Simulation summary

Al (110)/CdAs2 (100) junction, coincidence cell 3 by r²SCAN+rVV10 → shortest distance across the interface 2.45 angstrom, potential step due to the interface dipole 0.0265 eV
Immm CsS(101) on Ima2 Sr2In2O5(100) by r²SCAN+rVV10 → shortest distance across the interface 2.36 angstrom
YPt2 (100)/BaO2 (001) junction by r²SCAN+rVV10 → shortest distance across the interface 2.07 angstrom, potential step due to the interface dipole -0.149 eV
bcc W (111)/FeS2 (100) junction by r²SCAN+rVV10 → shortest distance across the interface 2.22 angstrom, potential step due to the interface dipole -0.358 eV